Computed values

crystal; space group; system; method; calculated minimum direct band gap [eV]; experiment
Ruddlesden–Popper Sr3Ti2O7; #139; +0.8% (001) biaxial strain; DFT-LDA; 2.051; -
In2S3; #12; biaxially strained by +3% in the (001) plane, cell otherwise fixed; r2SCAN+D3(BJ); 1.433; unstrained In2S3 (β, I41/amd): smallest direct gap 2.03 eV (300 K, optical)